When a neutral Ba vacancy in HfZrBa2O6 [P4/mmm] (supercell size: 30 atoms) is calculated with PBE+rVV10L (remark: doubtful), the total spin magnetic moment of the cell is 0.495 μ_B and the maximum spin magnetic moment on a single atom is 0.049 μ_B.
When Zn substituting for Li in Li2O [Fm-3m] (1 in 16) is calculated with r2SCAN+D3(BJ), the total spin magnetic moment of the cell is 0.969 μ_B and the maximum spin magnetic moment on a single atom is 0.206 μ_B.
We ran TPSS on a neutral Ge vacancy in Co4GeSi3 [R3] (supercell size: 32 atoms) and found that its total spin magnetic moment of the cell is 4.001 μ_B and its maximum spin magnetic moment on a single atom is 0.495 μ_B.
We ran DFT-PBE on a neutral Si vacancy (site 1 of 2) in GeSi5N8 [I-4] (supercell size: 28 atoms) and found that its total spin magnetic moment of the cell is 4 μ_B.
We ran DFT-PBE on In substituting for Ti in TiSi2O6 [C222] (1 in 4) and found that its total spin magnetic moment of the cell is 1 μ_B and its maximum spin magnetic moment on a single atom is 0.111 μ_B.
When a neutral O vacancy (next to 4 Ni and 2 Zn) in Ni3ZnO4 [R-3m] (supercell size: 32 atoms) is calculated with PBEsol+U, the total spin magnetic moment of the cell is 0.000 μ_B and the maximum spin magnetic moment on a single atom is 1.617 μ_B.
When P incorporated on the Si sublattice (site 4 of 9) in Ge7Si9 [P3m1] (1 of 27 replaced) is calculated with LAK (remark: doubtful), the total spin magnetic moment of the cell is 0.498 μ_B and the maximum spin magnetic moment on a single atom is 0.026 μ_B.
We ran DFT-PBE on Mn incorporated on the Ga sublattice in a sheet of nickel thiogallate (NiGa2S4) (1 of 8 replaced) (remark: not the ground state) and found that its total spin magnetic moment of the cell is 12 μ_B and its maximum spin magnetic moment on a single atom is 4.029 μ_B.
We ran DFT-PBEsol on Tl incorporated on the Mg sublattice in ZnMgK2F6 [Fm-3m] (25% Tl doping) and found that its total spin magnetic moment of the cell is 1 μ_B and its maximum spin magnetic moment on a single atom is 0.187 μ_B.
When a neutral O vacancy (site 2 of 4) in Ti3ZrO8 [P2/m] (supercell size: 48 atoms) is calculated with DFT-r2SCAN, the total spin magnetic moment of the cell is 2 μ_B and the maximum spin magnetic moment on a single atom is 0.257 μ_B.
When Nb incorporated on the Zr sublattice in Zr2HfSe6 [P-3m1] (25% Nb doping) is calculated with DFT (LDA) (remark: doubtful), the total spin magnetic moment of the cell is 0.383 μ_B and the maximum spin magnetic moment on a single atom is 0.307 μ_B.
When a neutral C vacancy in InScCS [P3m1] (supercell size: 36 atoms) is calculated with DFT-PBEsol (remark: doubtful), the total spin magnetic moment of the cell is 0.242 μ_B and the maximum spin magnetic moment on a single atom is 0.041 μ_B.
When Sb incorporated on the Te sublattice (4-fold site) in B2Te5 [I4/m] (1 of 20 replaced) is calculated with AM05 (remark: doubtful: the moment doesn't fit the electron count, so bands are partly filled on this k-mesh), the total spin magnetic moment of the cell is 0.828 μ_B and the maximum spin magnetic moment on a single atom is 0.205 μ_B.
We ran DFT-PBEsol on N substituting for O (site 5 of 6) in CaFe2Si4O12 [C2] (1 in 24) (remark: not the ground state) and found that its total spin magnetic moment of the cell is 15 μ_B and its maximum spin magnetic moment on a single atom is 3.805 μ_B.
We ran PBEsol+U on Fe incorporated on the Mn sublattice in manganous sulfide (MnS) [R-3m] (1 of 14 replaced) and found that its total spin magnetic moment of the cell is 1 μ_B and its maximum spin magnetic moment on a single atom is 4.480 μ_B.
When Ti substituting for Al in AlBNP [P-6m2] (under +1.5% of biaxial strain in the (0001) plane (on the ordered crystal's own axes), 12.5% Ti) is calculated with DFT (LDA) (remark: doubtful), the total spin magnetic moment of the cell is 0.259 μ_B and the maximum spin magnetic moment on a single atom is 0.014 μ_B.